1. Fe3PtNi2 [Cmmm], (100) surface, 5.4 Å film: PBEsol mean nearest-neighbour (NN) spacing 2.455 Å, film thickness (nucleus to nucleus) 3.671 Å, shortest interatomic distance 2.397 Å
2. trigonal Ru3Co2Ni [#156], (11-20) surface plane, 5.3 Å slab: PBEsol mean nearest-neighbour (NN) spacing 2.413 Å, film thickness (nucleus to nucleus) 3.878 Å, shortest interatomic distance 2.307 Å
3. HfSnGe2O8 [Cmmm], (100) surface, 9.7 Å film: HSE06 mean nearest-neighbour (NN) spacing 1.891 Å, film thickness (nucleus to nucleus) 9.117 Å, shortest interatomic distance 1.784 Å
4. Hf3S3Se2Te [Cm], sheet, 1 layer: HSE06+D3 mean nearest-neighbour (NN) spacing 2.590 Å, out-of-plane distance between the outermost atoms 3.440 Å, lattice constant a 3.718 Å, unit-cell parameter b 19.28 Å
5. orthorhombic PbCdSnTe3 [#44], (100) surface plane, 8.8 Å slab: r2SCAN mean nearest-neighbour (NN) spacing 2.886 Å, film thickness (nucleus to nucleus) 7.333 Å, shortest interatomic distance 2.780 Å
6. ScGe2 [Cmcm], (001) surface, 9.4 Å film: r2SCAN mean nearest-neighbour (NN) spacing 2.623 Å, film thickness (nucleus to nucleus) 7.932 Å, shortest interatomic distance 2.447 Å
7. orthorhombic SrCa2Au [#62], (010) surface plane, 9.9 Å slab: r2SCAN mean nearest-neighbour (NN) spacing 3.054 Å, film thickness (nucleus to nucleus) 8.443 Å, shortest interatomic distance 3.002 Å
8. hexagonal LiBeAs [#186], (11-20) surface plane, 9.6 Å slab: HSE06 mean nearest-neighbour (NN) spacing 2.320 Å, film thickness (nucleus to nucleus) 7.837 Å, shortest interatomic distance 2.202 Å
9. ScVAu4 [P4/mmm], (110) surface, 9.7 Å film: r2SCAN mean nearest-neighbour (NN) spacing 2.801 Å, film thickness (nucleus to nucleus) 7.562 Å, shortest interatomic distance 2.760 Å
10. Ti3Zn2Ga [P4/mmm], (110) surface, 4.0 Å film: r2SCAN mean nearest-neighbour (NN) spacing 2.636 Å, film thickness (nucleus to nucleus) 2.218 Å, shortest interatomic distance 2.581 Å
11. trigonal V2Mo3Cr4 [#164], (10-10) surface plane, 3.6 Å slab: r2SCAN mean nearest-neighbour (NN) spacing 2.270 Å, film thickness (nucleus to nucleus) 2.231 Å, shortest interatomic distance 2.052 Å
12. tetragonal Fe2PtAu [#123], (110) surface plane, 3.8 Å slab: PBEsol mean nearest-neighbour (NN) spacing 2.545 Å, film thickness (nucleus to nucleus) 2.038 Å, shortest interatomic distance 2.497 Å
13. rhombohedral TaNiSi [#166], (10-11) surface plane, 13.2 Å slab: r2SCAN mean nearest-neighbour (NN) spacing 2.371 Å, film thickness (nucleus to nucleus) 12.15 Å, shortest interatomic distance 2.325 Å
14. orthorhombic Y4ZnGa3 [#44], (010) surface plane, 4.3 Å slab: r2SCAN mean nearest-neighbour (NN) spacing 2.713 Å, film thickness (nucleus to nucleus) 2.945 Å, shortest interatomic distance 2.527 Å
15. tetragonal Ni3Fe [#123], (110) surface plane, 7.0 Å slab: PBEsol mean nearest-neighbour (NN) spacing 2.410 Å, film thickness (nucleus to nucleus) 5.282 Å, shortest interatomic distance 2.394 Å
16. cubic CoPtZn2 [#225], (110) surface plane, 10.4 Å slab: r2SCAN mean nearest-neighbour (NN) spacing 2.545 Å, film thickness (nucleus to nucleus) 8.835 Å, shortest interatomic distance 2.526 Å
17. tetragonal SrMgPdGe2 [#119], (100) surface plane, 8.6 Å slab: r2SCAN mean nearest-neighbour (NN) spacing 2.667 Å, film thickness (nucleus to nucleus) 6.701 Å, shortest interatomic distance 2.435 Å
18. Co2NiGa3 [P4/mmm], (110) surface, 5.9 Å film: r2SCAN mean nearest-neighbour (NN) spacing 2.437 Å, film thickness (nucleus to nucleus) 4.217 Å, shortest interatomic distance 2.392 Å
19. tetragonal Ag2CuSnTe4 [#121], (100) surface plane, 12.2 Å slab: PBEsol mean nearest-neighbour (NN) spacing 2.628 Å, film thickness (nucleus to nucleus) 12.22 Å, shortest interatomic distance 2.528 Å
20. TaW3N4 [P-6m2], (11-20) surface, 5.7 Å film: r2SCAN mean nearest-neighbour (NN) spacing 2.088 Å, film thickness (nucleus to nucleus) 4.211 Å, shortest interatomic distance 2.043 Å
21. orthorhombic BaMg5Ga2 [#71], (100) surface plane, 11.2 Å slab: r2SCAN mean nearest-neighbour (NN) spacing 2.830 Å, film thickness (nucleus to nucleus) 8.872 Å, shortest interatomic distance 2.700 Å
22. tetragonal Pt7SnSb2 [#139], (100) surface plane, 5.9 Å slab: r2SCAN mean nearest-neighbour (NN) spacing 2.662 Å, film thickness (nucleus to nucleus) 5.607 Å, shortest interatomic distance 2.599 Å
23. monoclinic Ca2Fe2Ge2N [#12], (010) surface plane, 5.9 Å slab: r2SCAN mean nearest-neighbour (NN) spacing 2.154 Å, film thickness (nucleus to nucleus) 4.282 Å, shortest interatomic distance 1.744 Å
24. hexagonal Y3PtAl3Ge2 [#189], (10-10) surface plane, 12.0 Å slab: r2SCAN mean nearest-neighbour (NN) spacing 2.743 Å, film thickness (nucleus to nucleus) 10.93 Å, shortest interatomic distance 2.584 Å
25. orthorhombic In3Al2N2P3 [#44], (100) surface plane, 3.8 Å slab: HSE06 mean nearest-neighbour (NN) spacing 2.146 Å, film thickness (nucleus to nucleus) 6.250 Å, shortest interatomic distance 1.779 Å
26. cubic TiRuIrAl [#216], (110) surface plane, 6.4 Å slab: r2SCAN mean nearest-neighbour (NN) spacing 2.552 Å, film thickness (nucleus to nucleus) 4.550 Å, shortest interatomic distance 2.499 Å
27. CaAu2In2, (100) thin film, thickness: approx. 9 Å, indexing: ordered cell, substitution: Ge for outermost In: PBEsol mean nearest-neighbour (NN) spacing 2.742 Å, out-of-plane distance between the outermost atoms 6.399 Å, nearest-neighbour separation between a substitutional atom and the host film 2.584 Å
28. monoclinic V8AlGe2 [#12], (001) surface plane, 16.8 Å slab: r2SCAN mean nearest-neighbour (NN) spacing 2.475 Å, film thickness (nucleus to nucleus) 16.09 Å, shortest interatomic distance 2.379 Å
29. HfZr2 [Cmcm], (001) surface, 5.1 Å film: r2SCAN mean nearest-neighbour (NN) spacing 2.920 Å, film thickness (nucleus to nucleus) 2.513 Å, shortest interatomic distance 2.897 Å
30. tetragonal Y3Au2Zn [#123], (110) surface plane, 12.6 Å slab: r2SCAN mean nearest-neighbour (NN) spacing 3.010 Å, film thickness (nucleus to nucleus) 10.20 Å, shortest interatomic distance 2.940 Å
31. trigonal Cd2SnS2Se [#156], (11-20) surface plane, 7.9 Å slab: r2SCAN mean nearest-neighbour (NN) spacing 2.587 Å, film thickness (nucleus to nucleus) 7.087 Å, shortest interatomic distance 2.504 Å
32. monoclinic Co3PdNi6 [#11], (010) surface plane, 7.0 Å slab: PBEsol mean nearest-neighbour (NN) spacing 2.376 Å, film thickness (nucleus to nucleus) 5.649 Å, shortest interatomic distance 2.351 Å